When HfTi3Si2C6 (space group P3m1) (-1.5% biaxial strain in the (0001) plane) is calculated with DD-PBE0, the calculated smallest direct gap is 1.099 eV.